First-principles data

[GGA-PBEsol] tetragonal MnRh5 (#123), neutral vacancy on the Rh sublattice (V_Rh) (site 2 of 3), 48-atom host supercell, Mn-rich regime: defect formation energy = 1.95 eV
[r²SCAN] hexagonal ZrNbW2N4(11-20) slab (#187), film thickness 4.4 Å: mean distance to the nearest neighbour = 2.028 Å, distance between the film's outermost nuclei = 3.041 Å, shortest distance between two atoms = 1.990 Å
[r²SCAN+SOC] CaF2-type NiSi2, Cd at the Si position (Cd_Si), 1-in-32 replacement (remark: doubtful): density of states within about 0.4 eV of the Fermi level = 0.271 states/eV per atom
[SCAN+rVV10] rhombohedral AlBN2(11-20) slab (#160), film thickness 8.5 Å: ionization potential = 5.25 eV
[EAM (force field)] rhombohedral Ta5W2 (#166): elastic constant C44 = 78.54 GPa, Poisson's ratio (Hill average) = 0.324, longitudinal speed of sound in a polycrystal = 4.386 km/s, transverse speed of sound in a polycrystal = 2.236 km/s, elastic Debye temperature = 288.4 K
[BEEF-vdW] tetragonal Sc2Pt2In(101) slab (#127), film thickness 12.1 Å (remark: doubtful): density of states within about 0.2 eV of the Fermi level = 0.707 states/eV per atom
[LDA] Au4In2SnSb (Pmm2): density of states within about 0.4 eV of the Fermi level = 0.384 states/eV per atom
[r²SCAN] Ti2NiAl (P4/mmm), neutral Ni vacancy, 32-atom cell, from the pure elements: defect formation energy = 1.78 eV
[GGA-PBEsol] tetragonal Cs2OsO2Cl4(100) slab (#139), film thickness 3.6 Å: surface energy = 0.14 J/m²
[LDA] NaTaOCl4, neutral vacancy on the Ta sublattice (V_Ta) in a sheet, simulation box of 28 atoms: ionization potential = 7.60 eV
[rVV10] monoclinic Bi2Sb2S3Te3 (#6): volume = 31.1 Å³ per atom
[OFR2] Ti2TaC2N (P-3m1), neutral N-on-C antisite, 24-atom cell: density of states within about 0.4 eV of the Fermi level = 0.365 states/eV per atom
[HSE] trigonal La3Au2Ag3 (#157), Cu at the Au position (Cu_Au), 1-in-6 replacement (remark: doubtful: it includes the strain energy of another functional's geometry): substitution energy = 1.25 eV
[TASK] monoclinic Zr2CoNi(010) slab (#11), film thickness 6.0 Å: calculated band gap = 0.00 eV
[LDA] InGa4N2As3 (R3m), (11-20) surface, 7.4 Å film: ionization potential = 5.05 eV
[vdW-DF-cx] orthorhombic HfPd8Al2(010) slab (#71), film thickness 10.3 Å: work function = 4.74 eV